| crystal | case | method | remark | Gibbs free energy of reaction at 25 °C [kJ/mol] |
|---|---|---|---|---|
| conversion of Br2 and AlCl2(AsH2)(H2O) to AsH2Br and AlBrCl2(H2O) in an aqueous medium | in pure water, 1 M undissociated molecules, continuum solvation only | LC-ωPBE-D3(BJ)/SMD//B3LYP-D4 | checked against only a few measurements | -247.7 |
| H2O + Al(NH2)2(NH3)(NHAl(NH2)2(NH3)) → Al(OH)(NH2)2(NH3) + Al(NH2)3(NH3) (in water) | in pure water, 1 M undissociated molecules, continuum solvation only | ωB97M-V/C-PCM//B3LYP-D4 | checked against only a few measurements | -51.4 |
| the aqueous reaction CH3C(O)OOH + SiH2(OH)(SiH3) → CH3COOH + SiH(OH)2(SiH3) | undissociated molecules at 1 mol/L in pure water, no explicit solvent | LC-ωPBE-D3(BJ)/SMD//B3LYP-D4 | checked against only a few measurements | -440.6 |
| the aqueous reaction HCl + Hf(OH)(OSiH3)3 → SiH3(OH) + HfCl(OH)(OSiH3)2 | undissociated molecules at 1 mol/L in pure water, no explicit solvent | LC-ωPBE-D3(BJ)/SMD//B3LYP-D4 | checked against only a few measurements | -16.8 |
| the aqueous reaction Si(CH3)2(OSiH3)(CH2CH2CF3) + H2O → Si(OH)(CH3)2(CH2CH2CF3) + SiH3(OH) | undissociated molecules at 1 mol/L in pure water, no explicit solvent | LC-ωPBE-D3(BJ)/SMD//B3LYP-D4 | checked against only a few measurements | 11.9 |
| conversion of H2O and SiF3(CH2OH) to CH3OH and SiF3(OH) in an aqueous medium | in pure water, 1 M undissociated molecules, continuum solvation only | PBE0-D3(BJ)/SMD//B3LYP-D4 | checked against only a few measurements | -105.7 |
| aqueous-phase reaction SiF3(Ge(SiH3)3) + H2O2 -> SiF3(OGe(SiH3)3) + H2O | in pure water, 1 M undissociated molecules, continuum solvation only | r2SCAN-D4/SMD//B3LYP-D4 | checked against only a few measurements | -435.9 |
| aqueous reaction H3PO4 + Ga(OH)2(NHGaF2(H2O))(H2O) → P(O)(OH)2(OGaF2(H2O)) + Ga(OH)2(NH2)(H2O) | in pure water, 1 M undissociated molecules, continuum solvation only | PBE0-D3(BJ)/SMD//B3LYP-D4 | checked against only a few measurements | -27.2 |